Simulation summary

Calculations on H diffusion along the Σ5 (310)[001] symmetric tilt grain boundary in bcc W with GGA-PBEsol (remark: the same calculation in r2SCAN missed its lab check) yield an E_segr vs the solute in its ground-state site in bulk W (<0 = bound) of -1.08 eV.